Computed values

A sheet of W2MoS4Se2 (Cm) (1 layer) was studied in HSE06@PBE, where its theoretical band-gap energy equals 2.33 eV.
Within WC, the (010) TiVSi4 surface (Amm2, No. 38) (5.1 Å film) is found to have an average DOS within approximately ±0.2 eV of the Fermi level of 0.720 states/eV per atom.